{"compound": "AlGaP2 (aluminum gallium phosphide)", "space_group": "Pmm2", "method": "PBE0", "remark": "doubtful: it includes the strain energy of another functional's geometry", "energy relative to the P-4m2 order with 22% unlike pairs [meV/atom]": 0.816}